compound & space group & functional & remark & result & measured \\
\hline
Cs2SO4 & Pnma & revPBE & - & highest zone-centre mode frequency (LO/TO splitting included) 1081 cm-1 & - \\
3C-SiC & F-43m & BLYP & - & highest zone-centre mode frequency (LO/TO splitting included) 928 cm-1; longitudinal-optical (LO) phonon frequency at the Brillouin zone center 928 cm-1 & zone-centre LO phonon 972.7 cm⁻¹ (3C, single crystal, 298 K, zero-pressure value of fit to pressure-dependent data, Raman scattering) \\
delafossite CuInO2 & R-3m & r²SCAN+rVV10 & - & highest zone-centre mode frequency (LO/TO splitting included) 724 cm-1 & - \\
BiMnO3 & C2/c & optB88-vdW & the same as without the splitting, since it is a metal in optB88-vdW & highest zone-centre mode frequency (LO/TO splitting included) 516 cm-1 & - \\
MgAl2O4 spinel & Fd-3m, No. 227 & PBE0 & - & highest zone-centre mode frequency (LO/TO splitting included) 861 cm-1 & - \\
211 MAX phase Ti2AlC & - & BEEF-vdW & the same as without the splitting, since it is a metal in BEEF-vdW & highest zone-centre mode frequency (LO/TO splitting included) 639 cm-1 & - \\
cubic BN & - & HSE06+D3 & - & highest zone-centre mode frequency (LO/TO splitting included) 1348 cm-1; longitudinal-optical (LO) phonon frequency at the Brillouin zone center 1348 cm-1 & zone-centre LO phonon 1305 cm⁻¹ (cubic, zero-pressure intercept of linear pressure fit, Raman spectroscopy) \\
double perovskite Cs2NaFeCl6 & - & PBEsol, harmonic, on the crystal relaxed again in that & - & highest zone-centre mode frequency (LO/TO splitting included) 287 cm-1 & - \\